DFT results

compound  symmetry  case  functional  remark  result
orthorhombic C3 Hf1 N1 Zr3  Amm2  -  DFT (PBEsol)  -  computed band gap E<sub>g</sub> 0.00 eV
triclinic Ge3 N4 O2 Si1  P1  neutral vacancy on the Ge sublattice (site 3 of 3), cell size N<sub>atoms</sub> = 30  PW91  doubtful  net spin magnetic moment per cell 4 μ_B